| compound | space group | functional | net magnetization [μ_B/atom] |
|---|---|---|---|
| monoclinic TiTaO4 | P2/c, #13 | r2SCAN+rVV10 | 0.17 |
| rhombohedral GdTlS2 | R-3m, #166 | r2SCAN | 1.75 |